Computed values

r2SCAN-D4//ωB97X-D3(BJ) run on gaseous Co(NH2)(iPr-amd)⁺, quintet, cation of: amido(N,N'-diisopropylacetamidinato)cobalt (remark: the singlet is spin-contaminated, so the true gap may differ much; a ground state's spin is unsure) finished: relative electronic energy of the singlet (quintet = 0) = 0.20 eV